Task: estimate the MS1 result for a two-dimensional (2D) nanosheet of ordered ZrSe₀.₅Te₁.₅ (space group Pm, No. 6) (1-layer-thick film).
Answer: work function φ 4.87 eV

Task: estimate the v2-sregTM result for a (101)-oriented surface of ZnCaSr₄ (space group P4/mmm, No. 123) (film 11.5 angstroms in thickness).
Answer: work function φ 2.67 eV

Q: What does r2SCAN+SOC give for a (112̄0)-oriented surface of Zn₂Zr₃La₂ (space group R3m, No. 160) (film 5.1 angstroms in thickness)?
A: The work function φ is 3.15 eV.

Task: estimate the PBEsol result for a (010) film of SrAu2AgGe (about 9 Å thick ({100} on the underlying tetragonal axes)).
Answer: work function φ 3.68 eV

Task: estimate the HSE06 result for a (100) thin film of Al₂NbTa₂ (thickness t ≈ 14 Å (ordered-cell indices)).
Answer: work function φ 4.37 eV

Task: estimate the PBEsol result for a (001)-oriented surface of Ta₂Hf₂C₃ (space group C2/m, No. 12) (film 10.6 angstroms in thickness).
Answer: work function φ 3.95 eV

Task: estimate the HSE06 result for a (101̄0)-oriented surface of Cu₂Ti (space group P6₃/mmc, No. 194) (film 4.2 angstroms in thickness).
Answer: work function φ 3.56 eV

Q: What does HSE03 give for a (010)-oriented surface of Sn₄NiPd (space group P2₁/c, No. 14) (film 3.5 angstroms in thickness)?
A: The work function φ is 4.25 eV.

Task: estimate the r2SCAN result for the (100) surface of Pd3In (space group Pmmn) (9.2 Å film).
Answer: work function φ 4.79 eV

Task: estimate the HSE06 result for a (110)-oriented surface of Al₂Co₃Mg (space group P4/mmm, No. 123) (film 4.0 angstroms in thickness) (remark: doubtful).
Answer: work function φ 3.89 eV

Q: What does r2SCAN+rVV10 give for a (001)-oriented surface of CoHf₃Ge₂ (space group Pnma, No. 62) (film 10.3 angstroms in thickness)?
A: The work function φ is 4.32 eV.

Task: estimate the optPBE-vdW result for a (110)-oriented surface of GaPd₂Y (space group Pnma, No. 62) (film 7.6 angstroms in thickness).
Answer: work function φ 4.10 eV